Calculated properties

With transition-state theory on ωB97M-V//r2SCAN+rVV10, we obtain for the reaction C4H9S* → C4H8 + S* + H* at a full inhibitor layer of butanethiol (bound by BuSH + F* → C4H9S* + HF; 4.2 per nm²) on a-HfO2 with 6.7 F/nm² (1.19 nm² surface unit cell) (remark: r2SCAN+rVV10 missed its lab check on layers' densities and losses; one patch of a glass that a learned potential made; the loss may only thin the layer; the slab has a lower form) a log10 of the net rate per site in s⁻¹, ignoring competing reactions (150 °C) of -17.3, a log10 of the net rate per site in s⁻¹, ignoring competing reactions (250 °C) of -11.5, a log10 of the net rate per site in s⁻¹, ignoring competing reactions (350 °C) of -7.5 and a log10 of the net rate per site in s⁻¹, ignoring competing reactions (450 °C) of -4.6.